- Hf2Ti2CrN5 (Imm2): DFT (PBEsol) density of states within about 0.2 eV of the Fermi level 0.404 states/eV per atom, spin polarisation near the Fermi level 0.93 %
- NiCoRuSi<sub>6</sub> (Imm2), (001) biaxial strain, ε = +0.5%: DFT (PBE) density of states within about 0.2 eV of the Fermi level 0.384 states/eV per atom, energy relative to the unstrained cell 0.516 meV/atom, mean in-plane stress, positive in tension 1.164 GPa
- FePd<sub>2</sub>LiO<sub>4</sub> (C2/m), under biaxial strain of +3% in the (010) plane, other dimensions fixed: DFT (PBE) density of states within about 0.2 eV of the Fermi level 0.485 states/eV per atom, spin polarisation near the Fermi level -22.61 %, largest spin moment on one atom 1.992 μB, energy relative to the unstrained cell 20.72 meV/atom, mean in-plane stress, positive in tension 9.973 GPa
- Ti<sub>5</sub>CN<sub>4</sub> (R-3m), (0001) biaxial strain, ε = -1%: DFT (PBEsol) density of states within about 0.2 eV of the Fermi level 0.371 states/eV per atom, energy relative to the unstrained cell 3.641 meV/atom, mean in-plane stress, positive in tension -6.135 GPa